DFT results

Crystal	Case	Method	Remark	Result
W on Ga's site with added H near the interface of amorphous Al2O3 on β-Ga2O3(-201)	β-Ga2O3, 0.3 Å from interface 1	HISS	one site in one model; one charge is only metastable; includes a wider rearrangement of the stack; its depth differs with its charge; not checked against measurements	thermodynamic transition level ε(0/-2) relative to the β-Ga2O3 VBM 5.50 eV
an O vacancy near the interface of amorphous SiO2 on β-Ga2O3(010)	4.3 Å into the amorphous SiO2 from interface 1, at a site bonded to 2 Si	r2SCAN	one site in one model; a nearby site is lower; a lower state of another sort isn't counted; not converged with the cell's size; the same calculation in HSE06 missed its lab check	thermodynamic transition level ε(+2/0) relative to the β-Ga2O3 VBM 1.39 eV